Computed values

When tricarbonyl(cycloheptatriene)molybdenum adsorbed on a full inhibitor layer of bis(dimethylamino)dimethylsilane (bound by SiMe2(NMe2)2 + H* → SiC4H12N* + C2H7N; 2.1 per nm²), less one molecule per cell, on amorphous SiO2 with 4.1 OH per nm² (1.45 nm² cell) is calculated with optB88-vdW//r2SCAN+rVV10 (remark: not checked against measurements; one patch of a glass that a learned potential made; the reference layer relaxed to a lower form; the slab has a lower form), the molecular adsorption energy, E(surface + molecule) − E(surface) − E(molecule) is -1.04 eV.